Computed values

1. amorphous HfO2 with 6.7 OH per nm², reaction Hf(NMe2)4 → HfC8H24N4(H)* (in which the surface's O-H bond parts, with what it took from the surface in brackets; Hf(NMe2)4 = tetrakis(dimethylamido)hafnium) at a full inhibitor layer of (dimethylamino)dimethyl(3,3,3-trifluoropropyl)silane (bound by SiMe2(C2H4CF3)(NMe2) + H* → SiC5H10F3* + C2H7N; 1.7 per nm²), 1.19 nm² cell, gas at 10 Pa: transition-state theory on rev-vdW-DF2//r2SCAN+rVV10 (remark: not checked against measurements; one patch of a glass that a learned potential made; with estimated vibrations) base-10 logarithm of the unimolecular rate constant from the adsorbed state in s⁻¹ at 250 °C 3.4
2. pristine (100) surface of TiN, reaction [C6H6N]* + Mo(MeCp)(CO)2(NO) → [C6H6N]Mo(MeCp)(CO)(NO)* + CO (Mo(MeCp)(CO)2(NO) = dicarbonyl(methylcyclopentadienyl)(nitrosyl)molybdenum) at a full inhibitor layer of aniline (bound by aniline → C6H6N* + ½ H2; 4.5 per nm²), less one molecule per cell,, 1.78 nm² cell, gas at 10 Pa: transition-state theory on optB88-vdW//r2SCAN+rVV10 (remark: not checked against measurements; from a constrained structure, not a true saddle; its electronic state is in doubt; with estimated vibrations) base-10 logarithm of the unimolecular rate constant from the adsorbed state in s⁻¹ at 250 °C -4.8
3. bare Ru(0001), reaction HfCp(NMe2)3 → Hf(C5H5)(NMe2)2* + NMe2* (HfCp(NMe2)3 = (cyclopentadienyl)tris(dimethylamido)hafnium) at a full inhibitor layer of (dimethylamino)dimethyl(octyl)silane (bound by SiMe2(nOct)(NMe2) → SiC12H28N* + ½ H2; 1.9 per nm²), less one molecule per cell,, 1.57 nm² cell, gas at 10 Pa: transition-state theory on rev-vdW-DF2//r2SCAN+rVV10 (remark: not checked against measurements; the inhibitors move aside, over an unknown barrier; the reference layer relaxed to a lower form; with estimated vibrations) base-10 logarithm of the unimolecular rate constant from the adsorbed state in s⁻¹ at 250 °C -8.9
4. W (110), bare, reaction [C6H6N]* + Hf(MeCp)2Me(OMe) → Me* + [C6H6N]Hf(MeCp)2(OMe)* (Hf(MeCp)2Me(OMe) = methoxo(methyl)bis(methylcyclopentadienyl)hafnium) at a full inhibitor layer of aniline (bound by aniline → C6H6N* + ½ H2; 2.7 per nm²), 1.48 nm² cell, gas at 10 Pa: transition-state theory on optB88-vdW//r2SCAN+rVV10 (remark: not checked against measurements; an unconfirmed saddle; with estimated vibrations) base-10 logarithm of the unimolecular rate constant from the adsorbed state in s⁻¹ at 250 °C -3.1
5. amorphous SiO₂ with 4.1 OH/nm², reaction O-H* + Ru(EtCp)2 → O-Ru(EtCp)* + EtCpH (Ru(EtCp)2 = bis(ethylcyclopentadienyl)ruthenium) at a full inhibitor layer of phenol (bound by phenol + OH* → C6H5O* + H2O; 4.1 per nm²), less one molecule per cell,, 1.45 nm² cell, gas at 10 Pa: transition-state theory on ωB97M-V//r2SCAN+rVV10 (remark: not checked against measurements; from a constrained structure, not a true saddle; one patch of a glass that a learned potential made; the slab has a lower form; with estimated vibrations) base-10 logarithm of the unimolecular rate constant from the adsorbed state in s⁻¹ at 250 °C -49.9